| Compound | System | Functional | Remark | Result |
|---|---|---|---|---|
| corundum (Al2O3) | carbon–vacancy defect pair (CAl–VAl), charge +3, spin 5/2, about C1 symmetry, nucleus: Al with 6 O at 1.83 to 2.00 Å, 1.98 Å from the atom with the most spin | HSE06 hybrid DFT | - | ²⁷Al quadrupolar coupling constant 5.61 MHz; asymmetry of the EFG tensor 0.28; Voronoi spin population of the atom -0.016 electrons; local s-channel spin population (PAW-sphere projection) -0.005 electrons; integrated p spin density inside the atomic PAW sphere -0.009 electrons; atomic d spin population ρd (PAW sphere) -0.004 electrons |
| wurtzite AlN | hydrogen–nitrogen defect pair (H_i–N_i), charge -1, spin 1/2, about Cs symmetry, nucleus: Al with 4 N at 1.78 to 1.89 Å, 3.33 Å from the atom with the most spin | DD-PBE0 on HSE06 geometries | this charge is never the stable one | ²⁷Al quadrupolar coupling constant 7.86 MHz; Voronoi spin population of the atom 0.004 electrons |